Computed values

| formula | symmetry | case | theory | remark | result |
|---|---|---|---|---|---|
| trigonal intermetallic Y3RuAl3Sn2 | P31m, trigonal | neutral Sn vacancy defect, 27-atom cell, μ_i = μ_i(pure element) | HSE | doubtful: it includes the strain energy of another functional's geometry | formation energy E_f 2.6 eV |
| barium yttrium sulfide Ba2YS3 | - | (010)-oriented slab, approximately 13 Å thick, indexed in the ordered unit cell, with O on the outermost S sites | GGA-PBEsol | - | workfunction 2.4 eV |
| orthorhombic intermetallic CaRhBi | Pnma, orthorhombic | (010) face, 4.7 Å thick layer | r²SCAN | - | workfunction 3.3 eV |
| rocksalt InTe | - | Sc at the In position, 1 out of 16 | PET-OMAD-S (machine-learned potential) | - | energy of substitution -1.9 eV |
| W2SeTe3 | - | sheet | DFT-LDA | - | N(E) within ~0.4 eV of E_F 0.236 states/eV per atom |
| orthorhombic intermetallic Ti2Ni3 | Cmcm, orthorhombic | Pt at the Ni position (next to 7 Ni and 5 Ti), 8.33% Pt substitution | r²SCAN | - | N(E) within ~0.4 eV of E_F 0.714 states/eV per atom |
| In2Al2N3P | Pm | neutral P interstitial, 32-atom cell, from the pure elements | GGA-PBEsol | - | formation energy E_f 2.0 eV |
| monoclinic Rb2P2MnS6 | P21/c, monoclinic | (010) face, 18.3 Å thick layer | DFT-LDA | doubtful: it includes the strain energy of another functional's geometry | surface energy per unit area 0.2 J/m^2 |
| monoclinic ordered Hf1.75Ti1.25N4 | Pm, monoclinic | - | DFT-LDA | doubtful: it includes the strain energy of another functional's geometry | ΔE_f -1.9 eV per atom |
| orthorhombic scandium aluminum indium nitride Sc4AlInN6 | Cmmm, orthorhombic | - | PET-OMat-S+D3(BJ) (machine-learned potential) | - | bulk modulus K 201 GPa |
| tetragonal intermetallic V4Fe5Ga | P4/mmm, tetragonal | (110) face, 6.0 Å thick layer | MS-PBEl | doubtful | net magnetization 0.2 Bohr magnetons per atom |
| monoclinic strontium magnesium copper fluoride SrMgCuF8 | Cm, monoclinic | - | LDA+U | - | largest local magnetic moment (spin contribution) 0.653 μB |